Computed values

[EAM (force field)] Co5Pd3 (R3m): bulk elastic modulus = 183 GPa
[DFT (r2SCAN)] ScHfN (P-6m2, No. 187), at 2.5 GPa: volume change = -1.747 %
[DFT-PBEsol] InHfTi2N4 (P2/m): DOS near EF (about ±0.2 eV) = 0.461 states/eV per atom
[DFT (r2SCAN)] RbMnVF6 (P312, No. 149) (remark: doubtful: the run may have ended in a false, metastable or unconverged electronic or spin state): formation energy = -3.10 eV atom⁻¹
[LDA+U] BaSrCo4O8 (P-3, No. 147), [0001] axis strained uniaxially by +3%: highest spin moment of any atom = 2.526 Bohr magnetons
[DFT-PBEsol] MnAu4CuGa2 (P4/mmm), on the lattice of MnRh4CuGa2: mean nearest-neighbour (NN) spacing = 2.569 angstrom, mean bond length between the Au site and its 8 nearest neighbours = 2.572 angstrom
[PET-OMat-S (machine-learned potential)] MoCo3Si5 (P3m1): bulk elastic modulus = 159 GPa
[r²SCAN-L] Na4Si3Ge (Pmm2, No. 25), (010) biaxial strain, ε = -1%: theoretical bandgap energy = 0.00 eV
[MS0] C10H8N2S2 (P21/c, No. 14): theoretical bandgap energy = 3.01 eV
[WC] Ir7Ni (Fm-3m) (remark: doubtful: the smearing may have much effect on the result): magnetization M = 0.21 μB per atom
[hybrid DFT (HSE06)] KMnVF6 (P312), -3% biaxial strain in the (0001) plane: theoretical bandgap energy = 3.57 eV
[r²SCAN+rVV10+SOC] CaY2Au2AgIn3 (Imm2, No. 44): DOS near EF (about ±0.4 eV) = 0.401 states/eV per atom
[GW (G0W0@r²SCAN)] Ti2ZrSnS8 (P2/m, No. 10), with the lattice vectors of Hf2ZrSnS8: theoretical bandgap energy = 1.04 eV
[DFT (r2SCAN)] VNi7 (P-6m2, No. 187): DOS near EF (about ±0.2 eV) = 1.500 states/eV per atom, Hill shear modulus = 86.87 GPa, E_VRH = 232.0 GPa, C11 = 368.4 GPa, C12 = 185.3 GPa, C13 = 147.1 GPa
[DFT (r2SCAN)] Cu3AsTe4 (Pmn21, No. 31), (001) biaxial strain, ε = +1.5%: longest center-to-vertex distance in the Te coordination polyhedron = 2.717 angstrom, strain perpendicular to the (001) plane = -0.937 %
[hybrid DFT (HSE06)] LiLaO2 (R-3m, No. 166): volume per atom = 14.3 Å³/atom
[r²SCAN+D3(BJ)] InGa7Se7S (P3m1, No. 156), at 1.5 GPa (remark: doubtful): electron effective mass m* = 0.38 m₀
[rigid-ion Morse (force field)] BaZrTi2O7 (C2): volume per atom = 15.2 Å³/atom
[DFT-PBEsol] LaYNi4Si4 (Cmmm, No. 65): lowest optical phonon frequency at Γ (imaginary shown as negative) = 114.1 1/cm
[DFT (r2SCAN)] Nb5W2 (R-3m), on the lattice of V5W2: C33 = 626.4 GPa, C44 = 136.0 GPa, ν_VRH = 0.380, polycrystalline longitudinal elastic wave velocity vl = 6.502 km/s, transverse elastic wave velocity in the polycrystal = 2.858 km/s, Debye temperature ΘD from the average sound velocity = 398.8 K
[HSE06+D3(BJ)] C16H12N2O8PtS4 (P-1, No. 2), at 8 GPa (remark: doubtful): hole effective mass (harmonic mean over directions) = 4.508 m₀
[MS-PBEl] Zr2CoAs2 (P63/mmc): magnetization M = 0.18 μB per atom
[rVV10] C7H5Br2NO2 (P-1, No. 2): formation energy = -0.23 eV atom⁻¹
[DFT (r2SCAN)] In2Sc3BN6 (Pm): volume per atom = 11.7 Å³/atom